Calculated properties

With PET-OMat-S (machine-learned potential), we obtain for GaYN2 (space group P-4m2) (remark: without LO-TO splitting) a highest Γ-point phonon frequency of 577 1/cm.
With r²SCAN, we obtain for Cu3Au-type Ni₃Pt (remark: doubtful) a volume per atom of 11.9 Å3/atom.
With SCAN, we obtain for tungsten molybdenum sulfide (WMo₃S₈) (space group Pmm2, no. 25) (remark: doubtful: it includes the strain energy of another functional's geometry) a ΔHf of -0.94 eV atom⁻¹.
With CHGNet 0.3.0 (machine-learned potential), we obtain for H2 Ni1 O2 (space group P3m1, no. 156) (remark: not the ground state; doubtful: it includes the strain energy of another functional's geometry) a relative energy vs. the P3̄m1 polymorph of 175.8 meV per atom.
With PBE, we obtain for K2NiF4-type Ba2RuO4 (space group I4/mmm) a magnetic moment of 0.21 Bohr magnetons per atom.
Calculations on Cd1 O7 Si2 Sn1 (space group C2, no. 5) with r²SCAN yield a ΔHf of -2.41 eV atom⁻¹.
Calculations on HfZr2NbN4 (space group R3m) with MACE-MPA-0 (machine-learned potential) yield a VRH shear modulus G of 115.8 GPa, an E_Hill of 303.9 GPa, a stiffness matrix element C11 of 413.9 GPa, a stiffness matrix element C12 of 180.3 GPa, a stiffness matrix element C13 of 211.4 GPa and a stiffness matrix element C33 of 392.0 GPa.
With PBE, we obtain for scandium aluminum nitride (ScAlN₂) (space group P4/mmm, no. 123) (remark: doubtful) a wavenumber of the lowest-lying optical phonon at the Brillouin zone centre (negative if imaginary) of 137.4 1/cm.
Calculations on Ta2Nb2AsP3 (space group Pmm2) with PBEsol yield a volume per atom of 15.9 Å3/atom.
Calculations on scandium indium nitride (ScInN₂) (space group R3̄m, no. 166) (-4.5% [0001] uniaxial strain, lateral dimensions fixed) with PBEsol yield a static dielectric constant ε0 of 35.4.
Calculations on C1 Ge3 O8 (space group Cmmm, no. 65) with HSE06@PBE yield a calculated minimum direct energy gap of 2.591 eV.
With revTPSS, we obtain for RhAl3 (space group Pm-3m) (+1% uniaxial strain along [111]) a volume per atom of 14.3 Å3/atom.
With PBE0@PBE, we obtain for Ba2 Ge1 O6 Zr1 (space group Amm2, no. 38) a calculated minimum direct energy gap of 4.851 eV.
Calculations on rubidium vanadium oxide (RbV₄O₈) (space group Cm, no. 8) with r²SCAN yield a magnetic moment of 0.39 Bohr magnetons per atom.
Calculations on MgTl2C2 (space group P-3m1) with PBE yield a ρ of 8.608 g/cm3, an average nearest-neighbor distance ⟨dNN⟩ of 2.394 Å and an a of 3.709 Å.
Calculations on barium zirconium tin oxide (Ba₂ZrSnO₆) (space group P4/mmm, no. 123) with LDA yield a harmonic average of the effective mass of holes over crystal directions of 1.220 m0.